Simulation summary

clean monoclinic ZrO₂(1̄11) surface, I atom (in I3Ti; bonded to Ti) of reacted TiI4 (split into I3Ti (on O and Zr) and I (on Zr)), coverage 0.75 per nm²; r2SCAN+rVV10 (remark: other products may be lower); bond length I-Ti 2.64 Å; height above the adsorbate-free surface's top heavy atom 3.9 Å
pristine TiN (100) facet, I atom (bonded to Ti of the surface) of reacted SiI4 (split into I3Si (on Ti) and I (on Ti)), coverage 0.86 per nm²; r2SCAN+rVV10 (remark: other products may be lower); bond length I-Ti (to the surface) 2.77 Å; height above the adsorbate-free surface's top heavy atom 2.8 Å
bare Rh(111) surface, I atom (in I3Ti; bonded to Ti, and to Rh of the surface) of reacted TiI4 (split into I3Ti (on Rh) and I (on Rh)), coverage 1.01 per nm²; r2SCAN+rVV10 (remark: other products may be lower); bond length I-Ti 2.75 Å; bond length I-Rh (to the surface) 2.70 Å; height above the adsorbate-free surface's top heavy atom 2.8 Å